| crystal | system | functional | remark | ⁷¹Ga quadrupole coupling constant (C_Q) [MHz] | asymmetry parameter of the nuclear quadrupole interaction |
|---|---|---|---|---|---|
| underdense amorphous InGaZnO4 of density 5.53 g/cm³ | Ga atom (bonded to 4 O; 3.96 Å from the defect) at an O vacancy (charge +2; the missing O was bonded to 2 In, 1 Ga and 1 Zn; nearest metals Zn at 2.2 Å, In at 2.5 Å, In at 2.6 Å, Ga at 3.0 Å and Ga at 3.3 Å) | r²SCAN | such values missed their lab check; a learned potential made the glass; includes a lasting rearrangement of the glass | -17.7 | 0.51 |